Calculated properties

We ran PBEsol on Hf5Pd3 (P4/mmm) (on the lattice of Hf5Ni3) and found that its density of states within about 0.2 eV of the Fermi level is 0.714 states/eV per atom. When Al3V2 (P4/m, #83) (using the Ti2Al3 cell parameters) is calculated with LAK, the density of states within about 0.2 eV of the Fermi level is 0.657 states/eV per atom.